Relaxed structures from a DFT study of Sc at the Σ13 (510)[001] symmetric tilt grain boundary in bcc Mo

They can include metastable forms and reference structures, such as a clean host or a free molecule. Learned potentials proposed many of the starting structures, and made any amorphous part.

A periodic cell (Mo125Sc), relaxed in r2SCAN with the first 18 atoms held:
126
Lattice="4.7262 8.0329 0 -4.7262 8.0329 0 0 0 26.3832" pbc="T T T"
Mo -3.151 6.823 0
Mo 0 6.823 0
Mo 3.151 6.823 0
Mo -3.151 9.971 0
Mo 0 9.97 0
Mo 3.151 9.97 0
Mo 0 3.778 1.269
Mo -1.575 11.81 1.269
Mo 1.575 11.81 1.269
Mo 0 0.577 1.606
Mo -1.575 8.61 1.606
Mo 1.575 8.61 1.606
Mo 0 0.577 24.777
Mo -1.575 8.61 24.777
Mo 1.575 8.61 24.777
Mo 0 3.778 25.114
Mo -1.575 11.81 25.114
Mo 1.575 11.81 25.114
Mo -1.577 5.632 2.186
Mo 1.574 5.632 2.187
Mo -0.002 13.664 2.186
Mo -3.152 10.494 2.968
Mo -0.001 10.495 2.972
Mo 3.149 10.495 2.972
Mo -3.152 7.41 3.447
Mo -0.001 7.41 3.444
Mo 3.149 7.411 3.444
Mo -0.003 4.351 4.162
Mo -1.577 12.384 4.162
Mo 1.573 12.383 4.159
Mo -0.003 1.225 4.727
Mo -1.577 9.258 4.727
Mo 1.573 9.26 4.731
Mo -1.578 6.185 5.317
Mo 1.573 6.186 5.32
Mo -0.003 14.217 5.317
Mo -1.579 3.091 5.982
Mo 1.571 3.089 5.97
Mo -0.005 11.124 5.981
Mo -3.155 8.039 6.581
Mo -0.004 8.037 6.579
Mo 3.147 8.037 6.579
Mo -0.005 4.957 7.191
Mo -1.58 12.99 7.19
Mo 1.571 12.99 7.187
Mo -0.006 1.854 7.823
Mo -1.581 9.887 7.822
Mo 1.57 9.891 7.846
Mo -1.581 6.812 8.428
Mo 1.57 6.819 8.441
Mo -0.005 14.844 8.428
Mo -1.58 3.695 9.017
Mo 1.569 3.695 8.985
Mo -0.007 11.728 9.016
Mo -3.156 8.655 9.722
Mo -0.003 8.663 9.709
Mo 3.142 8.664 9.709
Mo -3.158 5.569 10.207
Mo -0.01 5.595 10.208
Mo 3.146 5.596 10.207
Mo -0.03 2.436 10.896
Mo -1.565 10.47 10.892
Mo 1.565 10.436 10.981
Mo -1.55 7.442 11.544
Mo -0.03 15.474 11.545
Mo 1.573 7.474 11.591
Mo -1.593 4.244 11.934
Mo 1.561 4.275 11.892
Mo -0.015 12.275 11.933
Mo -3.15 6.128 13.192
Mo 0.001 6.086 13.192
Mo 3.153 6.085 13.193
Mo 0.008 9.233 13.192
Mo 3.143 9.23 13.192
Sc -3.151 9.384 13.192
Mo -1.56 4.244 14.452
Mo 1.59 4.276 14.493
Mo 0.018 12.278 14.453
Mo -1.54 7.442 14.838
Mo 1.583 7.473 14.793
Mo -0.021 15.474 14.839
Mo 1.587 10.436 15.402
Mo -0.009 2.436 15.491
Mo -1.544 10.47 15.488
Mo -3.141 5.568 16.177
Mo 0.006 5.595 16.177
Mo 3.163 5.595 16.177
Mo -3.143 8.654 16.661
Mo 0.01 8.662 16.674
Mo 3.155 8.662 16.674
Mo -1.565 3.695 17.368
Mo 1.584 3.695 17.399
Mo 0.006 11.727 17.369
Mo 1.582 6.82 17.944
Mo -1.569 6.813 17.956
Mo 0.007 14.845 17.956
Mo 1.581 9.892 18.538
Mo 0.006 1.855 18.561
Mo -1.569 9.888 18.561
Mo 0.005 4.957 19.193
Mo -1.569 12.99 19.193
Mo 1.581 12.99 19.195
Mo -3.145 8.039 19.803
Mo 0.005 8.037 19.805
Mo 3.157 8.037 19.805
Mo -1.569 3.091 20.403
Mo 1.582 3.089 20.414
Mo 0.006 11.123 20.403
Mo -1.57 6.184 21.067
Mo 1.581 6.185 21.065
Mo 0.005 14.217 21.067
Mo 0.004 1.224 21.656
Mo -1.57 9.257 21.656
Mo 1.58 9.259 21.652
Mo 0.003 4.351 22.221
Mo -1.57 12.384 22.221
Mo 1.58 12.384 22.224
Mo -3.148 7.411 22.937
Mo 0.003 7.411 22.939
Mo 3.154 7.412 22.94
Mo -3.148 10.494 23.415
Mo 0.003 10.495 23.411
Mo 3.154 10.496 23.411
Mo -1.574 5.632 24.199
Mo 1.577 5.631 24.197
Mo 0.001 13.664 24.198

A periodic cell (Mo125Sc), relaxed in r2SCAN with the first 18 atoms held:
126
Lattice="4.7262 8.0329 0 -4.7262 8.0329 0 0 0 26.3832" pbc="T T T"
Mo -3.151 6.823 0
Mo 0 6.823 0
Mo 3.151 6.823 0
Mo -3.151 9.971 0
Mo 0 9.97 0
Mo 3.151 9.97 0
Mo 0 3.778 1.269
Mo -1.575 11.81 1.269
Mo 1.575 11.81 1.269
Mo 0 0.577 1.606
Mo -1.575 8.61 1.606
Mo 1.575 8.61 1.606
Mo 0 0.577 24.777
Mo -1.575 8.61 24.777
Mo 1.575 8.61 24.777
Mo 0 3.778 25.114
Mo -1.575 11.81 25.114
Mo 1.575 11.81 25.114
Mo -1.576 5.632 2.193
Mo 1.575 5.631 2.194
Mo -0.001 13.665 2.187
Mo -3.152 10.497 2.975
Mo 0 10.496 2.975
Mo 3.151 10.497 2.975
Mo -3.151 7.413 3.451
Mo 0 7.413 3.454
Mo 3.15 7.414 3.451
Mo 0 4.353 4.165
Mo -1.576 12.385 4.17
Mo 1.577 12.386 4.17
Mo 0 1.234 4.738
Mo -1.576 9.264 4.735
Mo 1.576 9.264 4.736
Mo -1.574 6.191 5.333
Mo 1.574 6.191 5.333
Mo 0 14.225 5.322
Mo -1.576 3.095 5.982
Mo 1.574 3.095 5.981
Mo -0.001 11.129 5.986
Mo -3.152 8.042 6.583
Mo -0.001 8.047 6.593
Mo 3.15 8.042 6.583
Mo -0.001 4.96 7.194
Mo -1.579 12.991 7.197
Mo 1.577 12.992 7.197
Mo -0.002 1.868 7.87
Mo -1.577 9.9 7.851
Mo 1.573 9.901 7.851
Mo -0.001 14.854 8.437
Mo -1.577 6.84 8.452
Mo 1.574 6.84 8.452
Mo -1.587 3.717 9.009
Mo 1.583 3.717 9.009
Mo -0.002 11.734 9.008
Mo -3.133 8.646 9.708
Mo 3.131 8.646 9.707
Mo -0.001 8.674 9.736
Mo -3.159 5.59 10.203
Mo -0.002 5.585 10.22
Mo 3.155 5.589 10.203
Mo -1.585 10.454 10.983
Mo 1.578 10.454 10.984
Sc -0.004 2.409 11.147
Mo -1.573 7.488 11.597
Mo 1.576 7.49 11.598
Mo 0.001 15.489 11.585
Mo -1.68 4.357 11.943
Mo 1.668 4.359 11.941
Mo -0.006 12.283 11.899
Mo -3.157 6.077 13.195
Mo 0.003 6.102 13.193
Mo 3.161 6.074 13.194
Mo 0 9.255 13.19
Mo -3.1 9.171 13.327
Mo 3.101 9.168 13.328
Mo 0.009 12.264 14.446
Mo -1.543 4.23 14.459
Mo 1.562 4.23 14.461
Mo -1.567 7.441 14.806
Mo 1.58 7.44 14.807
Mo 0.005 15.454 14.833
Mo 0.007 2.36 15.39
Mo -1.567 10.423 15.401
Mo 1.582 10.423 15.401
Mo 3.157 5.55 16.169
Mo -3.146 5.551 16.169
Mo 0.005 5.553 16.176
Mo -3.145 8.636 16.665
Mo 0.005 8.64 16.657
Mo 3.155 8.636 16.665
Mo -1.569 3.672 17.362
Mo 1.579 3.672 17.362
Mo 0.005 11.702 17.366
Mo -1.571 6.793 17.939
Mo 1.579 6.792 17.939
Mo 0.004 14.824 17.945
Mo 0.004 1.837 18.527
Mo -1.573 9.871 18.532
Mo 1.58 9.87 18.532
Mo 0.004 4.933 19.187
Mo -1.572 12.967 19.186
Mo 1.58 12.967 19.185
Mo -3.147 8.018 19.795
Mo 0.004 8.02 19.794
Mo 3.154 8.019 19.796
Mo -1.572 3.074 20.396
Mo 1.58 3.074 20.397
Mo 0.003 11.106 20.399
Mo -1.572 6.171 21.058
Mo 1.579 6.172 21.059
Mo 0.004 14.203 21.06
Mo 0.004 1.214 21.645
Mo -1.572 9.246 21.648
Mo 1.579 9.247 21.648
Mo 0.003 4.339 22.216
Mo -1.573 12.372 22.215
Mo 1.578 12.372 22.215
Mo -3.148 7.404 22.934
Mo 0.002 7.405 22.933
Mo 3.153 7.404 22.934
Mo -3.148 10.488 23.408
Mo 0.002 10.488 23.409
Mo 3.153 10.489 23.408
Mo -1.575 5.628 24.194
Mo 1.577 5.628 24.194
Mo 0.001 13.661 24.193

A periodic cell (Mo125Sc), relaxed in r2SCAN with the first 18 atoms held:
126
Lattice="4.7262 8.0329 0 -4.7262 8.0329 0 0 0 26.3832" pbc="T T T"
Mo -3.151 6.823 0
Mo 0 6.823 0
Mo 3.151 6.823 0
Mo -3.151 9.971 0
Mo 0 9.97 0
Mo 3.151 9.97 0
Mo 0 3.778 1.269
Mo -1.575 11.81 1.269
Mo 1.575 11.81 1.269
Mo 0 0.577 1.606
Mo -1.575 8.61 1.606
Mo 1.575 8.61 1.606
Mo 0 0.577 24.777
Mo -1.575 8.61 24.777
Mo 1.575 8.61 24.777
Mo 0 3.778 25.114
Mo -1.575 11.81 25.114
Mo 1.575 11.81 25.114
Mo -1.575 5.63 2.191
Mo 1.575 5.629 2.195
Mo -0.001 13.663 2.191
Mo -3.151 10.492 2.97
Mo -0.002 10.492 2.98
Mo 3.152 10.492 2.98
Mo -3.151 7.411 3.449
Mo -0.001 7.408 3.451
Mo 3.151 7.408 3.451
Mo -0.001 4.346 4.173
Mo -1.577 12.379 4.173
Mo 1.574 12.382 4.164
Mo 0 1.221 4.732
Mo -1.577 9.254 4.733
Mo 1.575 9.258 4.743
Mo -1.577 6.177 5.321
Mo 1.573 6.183 5.333
Mo -0.002 14.21 5.321
Mo -1.577 3.082 5.996
Mo 1.573 3.083 5.98
Mo -0.004 11.114 5.996
Mo -3.153 8.028 6.599
Mo 0.001 8.035 6.59
Mo 3.144 8.035 6.59
Mo -0.005 4.964 7.2
Mo -1.575 12.997 7.2
Mo 1.573 12.971 7.198
Mo -0.028 1.875 7.83
Mo -1.554 9.908 7.83
Mo 1.572 9.881 7.864
Mo -1.554 6.782 8.427
Mo -0.028 14.815 8.427
Mo 1.572 6.811 8.454
Mo -1.582 3.682 9.027
Mo 1.571 3.685 9.021
Mo -0.003 11.714 9.028
Mo -0.01 8.655 9.746
Mo 3.153 8.655 9.746
Sc -3.155 8.669 9.777
Mo -3.157 5.573 10.211
Mo -0.003 5.566 10.217
Mo 3.142 5.567 10.216
Mo -0.046 2.429 11.049
Mo 1.568 10.431 10.995
Mo -1.546 10.462 11.049
Mo -1.536 7.423 11.625
Mo 1.576 7.457 11.588
Mo -0.039 15.455 11.625
Mo -1.597 4.246 11.935
Mo 1.563 4.263 11.929
Mo -0.004 12.277 11.935
Mo -3.149 6.106 13.208
Mo 0.003 6.101 13.196
Mo 3.152 6.102 13.196
Mo 0.002 9.246 13.213
Mo 3.147 9.246 13.213
Mo -3.152 9.251 13.191
Mo 1.589 4.241 14.464
Mo -1.564 4.253 14.465
Mo 0.016 12.286 14.465
Mo -1.569 7.453 14.819
Mo 1.583 7.456 14.807
Mo 0.009 15.486 14.818
Mo 0.01 2.402 15.391
Mo -1.565 10.435 15.392
Mo 1.586 10.434 15.394
Mo -3.143 5.57 16.18
Mo 0.008 5.57 16.171
Mo 3.158 5.57 16.171
Mo -3.145 8.654 16.655
Mo 0.006 8.655 16.657
Mo 3.157 8.655 16.657
Mo -1.569 3.685 17.369
Mo 1.582 3.684 17.369
Mo 0.007 11.717 17.369
Mo -1.569 6.808 17.941
Mo 1.581 6.808 17.937
Mo 0.005 14.841 17.941
Mo 0.005 1.85 18.527
Mo -1.57 9.883 18.527
Mo 1.581 9.883 18.528
Mo 0.005 4.947 19.185
Mo -1.571 12.98 19.185
Mo 1.58 12.979 19.188
Mo -3.146 8.031 19.793
Mo 0.006 8.031 19.794
Mo 3.155 8.031 19.794
Mo -1.57 3.083 20.398
Mo 1.581 3.083 20.399
Mo 0.005 11.116 20.398
Mo -1.57 6.18 21.058
Mo 1.58 6.18 21.057
Mo 0.004 14.213 21.058
Mo 0.004 1.221 21.645
Mo -1.572 9.254 21.645
Mo 1.579 9.255 21.645
Mo 0.004 4.346 22.215
Mo -1.572 12.379 22.215
Mo 1.579 12.379 22.216
Mo -3.148 7.409 22.932
Mo 0.003 7.409 22.932
Mo 3.153 7.409 22.932
Mo -3.148 10.492 23.409
Mo 0.002 10.492 23.408
Mo 3.153 10.492 23.409
Mo -1.574 5.63 24.193
Mo 1.576 5.63 24.192
Mo 0.001 13.663 24.192

A periodic cell (Mo125Sc), relaxed in r2SCAN with the first 18 atoms held:
126
Lattice="4.7262 8.0329 0 -4.7262 8.0329 0 0 0 26.3832" pbc="T T T"
Mo -3.151 6.823 0
Mo 0 6.823 0
Mo 3.151 6.823 0
Mo -3.151 9.971 0
Mo 0 9.97 0
Mo 3.151 9.97 0
Mo 0 3.778 1.269
Mo -1.575 11.81 1.269
Mo 1.575 11.81 1.269
Mo 0 0.577 1.606
Mo -1.575 8.61 1.606
Mo 1.575 8.61 1.606
Mo 0 0.577 24.777
Mo -1.575 8.61 24.777
Mo 1.575 8.61 24.777
Mo 0 3.778 25.114
Mo -1.575 11.81 25.114
Mo 1.575 11.81 25.114
Mo -1.577 5.631 2.187
Mo 1.575 5.63 2.188
Mo 0 13.663 2.187
Mo -3.152 10.493 2.969
Mo -0.001 10.493 2.975
Mo 3.151 10.493 2.974
Mo -3.151 7.409 3.449
Mo 0 7.408 3.447
Mo 3.15 7.409 3.447
Mo -0.002 4.346 4.163
Mo -1.577 12.379 4.164
Mo 1.574 12.38 4.167
Mo -0.002 1.224 4.738
Mo -1.576 9.257 4.739
Mo 1.574 9.257 4.727
Mo -1.577 6.181 5.322
Mo 1.573 6.186 5.32
Mo -0.002 14.213 5.321
Mo -1.578 3.087 5.987
Mo 1.572 3.093 5.978
Mo -0.004 11.119 5.987
Mo -3.154 8.035 6.59
Mo -0.002 8.028 6.574
Mo 3.147 8.029 6.575
Mo -0.003 4.944 7.186
Mo -1.579 12.977 7.186
Mo 1.572 12.985 7.199
Mo 1.571 9.885 7.832
Mo -0.004 1.851 7.862
Mo -1.581 9.884 7.862
Mo -1.583 6.81 8.438
Mo 1.572 6.801 8.444
Mo 0 14.843 8.438
Mo -1.576 3.711 9.019
Mo 1.571 3.68 9.017
Mo -0.008 11.744 9.018
Mo -3.156 8.65 9.735
Mo -0.035 8.684 9.669
Mo 3.176 8.685 9.668
Mo -3.156 5.568 10.22
Mo -0.026 5.558 10.193
Mo 3.165 5.558 10.193
Mo -0.003 2.392 11.001
Mo -1.589 10.424 11
Mo 1.566 10.453 10.954
Mo -1.572 7.44 11.582
Sc 1.573 7.544 11.617
Mo -0.007 15.474 11.582
Mo -1.581 4.225 11.937
Mo 1.565 4.286 11.905
Mo -0.02 12.26 11.935
Mo -3.149 6.1 13.188
Mo -0.032 6.063 13.222
Mo 3.186 6.063 13.222
Mo -3.151 9.251 13.175
Mo -0.04 9.311 13.35
Mo 3.19 9.31 13.352
Mo 1.588 4.251 14.447
Mo -1.573 4.278 14.479
Mo 0.027 12.309 14.476
Mo 1.583 7.443 14.815
Mo -1.572 7.457 14.81
Mo 0.012 15.489 14.81
Mo 0.008 2.411 15.392
Mo -1.563 10.445 15.393
Mo 1.585 10.442 15.418
Mo -3.143 5.584 16.185
Mo 0.01 5.569 16.188
Mo 3.157 5.569 16.188
Mo -3.144 8.659 16.655
Mo 0.007 8.655 16.665
Mo 3.157 8.654 16.666
Mo -1.568 3.689 17.378
Mo 1.582 3.687 17.37
Mo 0.006 11.722 17.377
Mo -1.569 6.812 17.946
Mo 1.581 6.81 17.944
Mo 0.004 14.844 17.946
Mo 0.005 1.852 18.532
Mo -1.57 9.885 18.532
Mo 1.58 9.883 18.539
Mo 0.005 4.948 19.193
Mo -1.571 12.981 19.193
Mo 1.581 12.981 19.194
Mo -3.146 8.035 19.796
Mo 0.005 8.033 19.799
Mo 3.155 8.033 19.799
Mo -1.57 3.085 20.403
Mo 1.581 3.085 20.403
Mo 0.005 11.118 20.403
Mo -1.571 6.181 21.063
Mo 1.58 6.181 21.062
Mo 0.005 14.214 21.062
Mo 0.004 1.223 21.648
Mo -1.572 9.256 21.648
Mo 1.58 9.256 21.65
Mo 0.004 4.347 22.218
Mo -1.572 12.38 22.218
Mo 1.579 12.38 22.219
Mo -3.148 7.41 22.935
Mo 0.003 7.409 22.935
Mo 3.153 7.409 22.935
Mo -3.148 10.493 23.411
Mo 0.002 10.492 23.41
Mo 3.154 10.493 23.411
Mo -1.574 5.63 24.196
Mo 1.577 5.63 24.194
Mo 0.001 13.663 24.195

A periodic cell (Mo125Sc), relaxed in r2SCAN with the first 18 atoms held:
126
Lattice="4.7262 8.0329 0 -4.7262 8.0329 0 0 0 26.3832" pbc="T T T"
Mo -3.151 6.823 0
Mo 0 6.823 0
Mo 3.151 6.823 0
Mo -3.151 9.971 0
Mo 0 9.97 0
Mo 3.151 9.97 0
Mo 0 3.778 1.269
Mo -1.575 11.81 1.269
Mo 1.575 11.81 1.269
Mo 0 0.577 1.606
Mo -1.575 8.61 1.606
Mo 1.575 8.61 1.606
Mo 0 0.577 24.777
Mo -1.575 8.61 24.777
Mo 1.575 8.61 24.777
Mo 0 3.778 25.114
Mo -1.575 11.81 25.114
Mo 1.575 11.81 25.114
Mo -1.575 5.626 2.196
Mo 1.575 5.628 2.189
Mo -0.001 13.659 2.195
Mo -3.151 10.486 2.978
Mo 0.001 10.483 2.973
Mo 3.15 10.484 2.973
Mo -3.151 7.4 3.445
Mo 0 7.399 3.454
Mo 3.151 7.399 3.454
Mo 0.001 4.334 4.17
Mo -1.577 12.367 4.17
Mo 1.575 12.367 4.17
Mo 0.001 1.206 4.734
Mo -1.577 9.239 4.734
Mo 1.575 9.24 4.739
Mo -1.574 6.163 5.335
Mo 1.574 6.161 5.322
Mo -0.003 14.196 5.334
Mo -1.577 3.064 5.984
Mo 1.573 3.071 5.997
Mo -0.003 11.097 5.983
Mo -3.152 8.014 6.584
Mo -0.001 8.008 6.598
Mo 3.148 8.008 6.597
Mo 0.002 4.924 7.2
Mo -1.58 12.957 7.201
Mo 1.574 12.961 7.203
Mo -0.001 1.82 7.834
Mo -1.579 9.853 7.835
Mo 1.573 9.863 7.853
Mo 1.573 6.768 8.443
Mo -1.574 6.776 8.457
Mo -0.007 14.809 8.457
Mo -1.579 3.665 9.007
Mo -0.003 11.698 9.005
Mo 1.572 3.66 9.068
Mo -3.153 8.613 9.721
Mo 0 8.635 9.729
Mo 3.146 8.636 9.729
Mo -3.155 5.535 10.217
Mo -0.009 5.545 10.225
Mo 3.151 5.547 10.224
Mo -0.05 2.316 10.914
Mo -1.537 10.349 10.915
Mo 1.569 10.394 10.983
Mo -1.587 7.427 11.586
Mo 1.576 7.41 11.571
Mo 0.012 15.461 11.586
Mo -1.592 4.21 11.911
Mo -0.002 12.246 11.908
Sc 1.565 4.052 12.106
Mo -3.148 6.068 13.193
Mo -0.015 6.14 13.207
Mo 3.171 6.14 13.207
Mo -0.001 9.286 13.215
Mo 3.153 9.286 13.216
Mo -3.15 9.171 13.264
Mo -1.526 4.273 14.442
Mo -0.024 12.305 14.442
Mo 1.586 4.391 14.594
Mo -1.571 7.46 14.803
Mo 1.583 7.519 14.796
Mo 0.01 15.491 14.804
Mo 0.022 2.417 15.366
Mo -1.579 10.451 15.366
Mo 1.585 10.483 15.387
Mo -3.144 5.593 16.172
Mo -0.003 5.615 16.197
Mo 3.168 5.615 16.196
Mo 0.003 8.687 16.645
Mo 3.159 8.687 16.646
Mo -3.145 8.686 16.658
Mo -1.567 3.709 17.359
Mo 1.581 3.714 17.393
Mo 0.004 11.742 17.36
Mo -1.573 6.837 17.943
Mo 1.58 6.848 17.946
Mo 0.008 14.87 17.943
Mo 0.006 1.874 18.522
Mo -1.572 9.907 18.521
Mo 1.58 9.907 18.525
Mo 0.003 4.968 19.192
Mo -1.57 13.001 19.191
Mo 1.58 12.999 19.186
Mo -3.147 8.05 19.794
Mo 0.004 8.054 19.795
Mo 3.155 8.054 19.796
Mo -1.571 3.102 20.396
Mo 1.58 3.098 20.404
Mo 0.005 11.135 20.396
Mo -1.572 6.196 21.06
Mo 1.58 6.198 21.057
Mo 0.005 14.228 21.06
Mo 0.003 1.236 21.644
Mo -1.571 9.269 21.643
Mo 1.579 9.269 21.646
Mo 0.003 4.358 22.217
Mo -1.572 12.391 22.217
Mo 1.579 12.39 22.213
Mo -3.148 7.417 22.93
Mo 0.002 7.417 22.933
Mo 3.153 7.418 22.933
Mo -3.149 10.499 23.409
Mo 0.002 10.5 23.409
Mo 3.153 10.5 23.408
Mo -1.575 5.633 24.194
Mo 1.577 5.633 24.192
Mo 0.001 13.665 24.193

A periodic cell (Mo125Sc), relaxed in r2SCAN with the first 18 atoms held:
126
Lattice="4.7262 8.0329 0 -4.7262 8.0329 0 0 0 26.3832" pbc="T T T"
Mo -3.151 6.823 0
Mo 0 6.823 0
Mo 3.151 6.823 0
Mo -3.151 9.971 0
Mo 0 9.97 0
Mo 3.151 9.97 0
Mo 0 3.778 1.269
Mo -1.575 11.81 1.269
Mo 1.575 11.81 1.269
Mo 0 0.577 1.606
Mo -1.575 8.61 1.606
Mo 1.575 8.61 1.606
Mo 0 0.577 24.777
Mo -1.575 8.61 24.777
Mo 1.575 8.61 24.777
Mo 0 3.778 25.114
Mo -1.575 11.81 25.114
Mo 1.575 11.81 25.114
Mo -1.576 5.631 2.193
Mo 1.575 5.631 2.194
Mo -0.001 13.664 2.195
Mo -3.152 10.492 2.975
Mo -0.001 10.494 2.978
Mo 3.15 10.492 2.975
Mo -0.001 7.41 3.446
Mo -3.15 7.411 3.458
Mo 3.149 7.411 3.458
Mo -0.001 4.352 4.164
Mo -1.577 12.381 4.167
Mo 1.575 12.381 4.168
Mo -0.001 1.232 4.733
Mo -1.576 9.26 4.746
Mo 1.573 9.26 4.746
Mo -1.575 6.182 5.321
Mo 1.571 6.182 5.321
Mo -0.002 14.219 5.335
Mo -1.578 3.085 5.982
Mo 1.572 3.086 5.981
Mo -0.003 11.125 5.993
Mo -3.153 8.036 6.604
Mo -0.003 8.034 6.583
Mo 3.147 8.035 6.604
Mo -0.003 4.948 7.198
Mo -1.576 12.988 7.195
Mo 1.57 12.988 7.196
Mo -0.004 1.845 7.861
Mo -1.581 9.907 7.867
Mo 1.572 9.907 7.867
Mo -1.608 6.842 8.409
Mo 1.599 6.842 8.41
Mo -0.004 14.844 8.457
Mo -1.607 3.663 9.007
Mo 1.597 3.663 9.007
Mo -0.005 11.734 9.025
Mo -3.16 8.656 9.74
Mo -0.005 8.663 9.74
Mo 3.15 8.656 9.741
Mo -3.154 5.568 10.219
Sc -0.006 5.588 10.207
Mo 3.142 5.569 10.219
Mo -0.009 2.403 10.992
Mo -1.583 10.437 11.002
Mo 1.563 10.436 11.002
Mo -1.6 7.487 11.62
Mo 1.596 7.486 11.62
Mo -0.002 15.491 11.594
Mo -0.014 12.284 11.93
Mo -1.601 4.208 11.966
Mo 1.572 4.209 11.966
Mo -3.151 6.09 13.197
Mo 0.001 6.09 13.188
Mo 3.154 6.089 13.198
Mo -3.143 9.232 13.201
Mo 3.141 9.23 13.203
Mo -0.001 9.253 13.22
Mo -1.569 4.24 14.471
Mo 1.597 4.239 14.47
Mo 0.014 12.276 14.46
Mo -1.568 7.437 14.815
Mo 1.581 7.437 14.815
Mo 0.006 15.478 14.804
Mo 0.01 2.39 15.397
Mo -1.561 10.418 15.396
Mo 1.582 10.418 15.396
Mo -3.145 5.561 16.173
Mo 0.008 5.562 16.175
Mo 3.16 5.561 16.173
Mo 3.157 8.645 16.65
Mo -3.145 8.645 16.65
Mo 0.006 8.642 16.655
Mo -1.568 3.679 17.367
Mo 1.581 3.679 17.367
Mo 0.006 11.708 17.367
Mo -1.571 6.801 17.939
Mo 1.581 6.801 17.94
Mo 0.005 14.835 17.938
Mo 0.005 1.844 18.528
Mo -1.57 9.875 18.526
Mo 1.58 9.875 18.526
Mo 0.005 4.941 19.186
Mo -1.571 12.973 19.185
Mo 1.58 12.973 19.185
Mo -3.146 8.025 19.792
Mo 0.005 8.025 19.793
Mo 3.155 8.025 19.791
Mo -1.57 3.077 20.397
Mo 1.58 3.077 20.397
Mo 0.005 11.111 20.397
Mo -1.571 6.175 21.057
Mo 1.58 6.175 21.057
Mo 0.005 14.208 21.058
Mo 0.004 1.218 21.645
Mo -1.572 9.251 21.645
Mo 1.58 9.25 21.645
Mo 0.003 4.342 22.215
Mo -1.572 12.376 22.215
Mo 1.579 12.375 22.215
Mo -3.148 7.407 22.932
Mo 0.002 7.407 22.932
Mo 3.153 7.407 22.931
Mo -3.148 10.49 23.408
Mo 0.003 10.49 23.408
Mo 3.154 10.49 23.408
Mo -1.574 5.629 24.192
Mo 1.577 5.629 24.192
Mo 0.001 13.662 24.192

A periodic cell (Mo125Sc), relaxed in r2SCAN with the first 18 atoms held:
126
Lattice="4.7262 8.0329 0 -4.7262 8.0329 0 0 0 26.3832" pbc="T T T"
Mo -3.151 6.823 0
Mo 0 6.823 0
Mo 3.151 6.823 0
Mo -3.151 9.971 0
Mo 0 9.97 0
Mo 3.151 9.97 0
Mo 0 3.778 1.269
Mo -1.575 11.81 1.269
Mo 1.575 11.81 1.269
Mo 0 0.577 1.606
Mo -1.575 8.61 1.606
Mo 1.575 8.61 1.606
Mo 0 0.577 24.777
Mo -1.575 8.61 24.777
Mo 1.575 8.61 24.777
Mo 0 3.778 25.114
Mo -1.575 11.81 25.114
Mo 1.575 11.81 25.114
Mo -1.576 5.631 2.193
Mo 1.575 5.63 2.193
Mo 0 13.663 2.194
Mo -3.152 10.494 2.977
Mo -0.001 10.494 2.977
Mo 3.151 10.494 2.977
Mo -3.151 7.411 3.454
Mo -0.001 7.41 3.452
Mo 3.15 7.411 3.454
Mo -0.001 4.348 4.17
Mo -1.576 12.382 4.169
Mo 1.574 12.382 4.168
Mo -0.001 1.226 4.736
Mo -1.577 9.26 4.74
Mo 1.575 9.26 4.74
Mo -1.577 6.184 5.329
Mo 1.573 6.184 5.329
Mo -0.002 14.217 5.33
Mo -1.578 3.087 5.992
Mo 1.571 3.087 5.992
Mo -0.003 11.12 5.99
Mo -3.153 8.037 6.599
Mo -0.003 8.035 6.589
Mo 3.147 8.037 6.599
Mo -0.003 4.956 7.202
Mo -1.579 12.983 7.197
Mo 1.574 12.984 7.197
Mo -0.004 1.861 7.853
Mo -1.579 9.887 7.861
Mo 1.57 9.887 7.86
Mo -1.576 6.809 8.443
Mo 1.569 6.809 8.443
Mo -0.004 14.848 8.452
Mo -1.58 3.692 9.024
Mo 1.57 3.692 9.024
Mo -0.005 11.728 9.021
Mo -3.155 8.662 9.744
Mo -0.004 8.654 9.723
Mo 3.146 8.663 9.744
Mo -3.159 5.577 10.209
Mo -0.006 5.565 10.225
Mo 3.148 5.578 10.209
Mo -0.008 2.399 11.005
Mo -1.578 10.453 10.985
Mo 1.563 10.453 10.983
Mo -1.61 7.487 11.542
Mo 1.607 7.488 11.542
Mo -0.001 15.492 11.589
Mo -1.619 4.227 11.933
Mo 1.598 4.228 11.93
Mo -0.012 12.296 11.923
Mo -3.152 6.102 13.192
Sc 0.001 6.126 13.192
Mo 3.154 6.103 13.192
Mo -3.154 9.251 13.192
Mo -0.001 9.268 13.191
Mo 3.15 9.251 13.191
Mo -1.597 4.229 14.455
Mo 1.619 4.229 14.453
Mo 0.013 12.295 14.461
Mo -1.602 7.488 14.842
Mo 1.614 7.488 14.842
Mo 0.007 15.492 14.795
Mo 0.009 2.399 15.378
Mo -1.561 10.453 15.398
Mo 1.581 10.453 15.4
Mo -3.147 5.577 16.176
Mo 0.007 5.564 16.16
Mo 3.161 5.576 16.175
Mo -3.145 8.662 16.638
Mo 3.156 8.661 16.639
Mo 0.005 8.654 16.659
Mo -1.569 3.691 17.36
Mo 1.581 3.692 17.361
Mo 0.006 11.728 17.363
Mo -1.567 6.811 17.941
Mo 1.578 6.811 17.941
Mo 0.005 14.849 17.932
Mo 0.005 1.862 18.53
Mo -1.57 9.887 18.522
Mo 1.579 9.888 18.523
Mo 0.005 4.956 19.181
Mo -1.572 12.984 19.186
Mo 1.581 12.984 19.186
Mo -3.146 8.037 19.785
Mo 0.004 8.035 19.794
Mo 3.155 8.037 19.785
Mo -1.571 3.087 20.393
Mo 1.58 3.087 20.393
Mo 0.005 11.12 20.395
Mo -1.571 6.183 21.054
Mo 1.579 6.183 21.054
Mo 0.004 14.217 21.054
Mo 0.004 1.224 21.646
Mo -1.572 9.258 21.643
Mo 1.58 9.258 21.643
Mo 0.003 4.348 22.213
Mo -1.572 12.382 22.215
Mo 1.579 12.382 22.215
Mo -3.148 7.412 22.93
Mo 0.003 7.411 22.932
Mo 3.153 7.412 22.929
Mo -3.149 10.494 23.406
Mo 0.002 10.494 23.406
Mo 3.154 10.494 23.406
Mo -1.574 5.63 24.19
Mo 1.577 5.63 24.19
Mo 0.002 13.664 24.19
